HSE06 run on beta-gallium oxide (C2/m, no. 12), complex formed by a Zn substitutional on Ga and a Ti substitutional on Ga, charge +1, spin 1/2, on the Ga site with 4 O at a mean 1.84 Å and the Ga site with 6 O at a mean 2.00 Å, about C1 symmetry, nucleus: Ga with 4 O at 1.81 to 1.91 Å, 1.91 Å from the atom with the most spin (remark: the isotropic part lacks core polarization) finished: principal value of A(⁶⁹Ga) closest to zero = -62.5 MHz, ⁶⁹Ga A-tensor eigenvalue of intermediate magnitude = -64.0 MHz, principal value of A(⁶⁹Ga) with the greatest magnitude = -66.4 MHz
HSE06 run on wurtzite gallium nitride, complex formed by a N-site vacancy and a Mn substitutional on Ga, charge -1, spin 2, about C1 symmetry, nucleus: Ga with 3 N at 1.97 to 2.02 Å, 2.76 Å from the atom with the most spin (remark: may be spin-contaminated; the isotropic part lacks core polarization) finished: principal value of A(⁶⁹Ga) closest to zero = -392 MHz, ⁶⁹Ga A-tensor eigenvalue of intermediate magnitude = -393 MHz, principal value of A(⁶⁹Ga) with the greatest magnitude = -427 MHz
HSE06 run on zinc-blende GaAs (F-43m), Se on As's site next to a vacancy of Ga, charge -1, spin 1/2, about Cs symmetry, nucleus: Ga with 4 As at 2.43 to 2.48 Å, 2.43 Å from the atom with the most spin, mean of 2 alike (remark: probably depends on the cell's size; rough, as it's sensitive to the k-mesh; the isotropic part lacks core polarization) finished: principal value of A(⁶⁹Ga) closest to zero = -30.5 MHz, ⁶⁹Ga A-tensor eigenvalue of intermediate magnitude = -36.2 MHz, principal value of A(⁶⁹Ga) with the greatest magnitude = -38.0 MHz